Calculated properties

1. In$_3$Al$_3$Ga$_4$P$_4$Sb$_6$ [Cm]: PET-OMat-S (machine-learned potential) cell volume per atom 27.8 Å³/atom
2. Pb$_2$Sb$_2$O$_4$ICl [Amm2]: PBE0 cell volume per atom 21.1 Å³/atom